Calculations on gaseous IrH(MeCp)(NH2) with ωB97X-D3(BJ) yield a magnitude of the dipole moment of 2.39 D.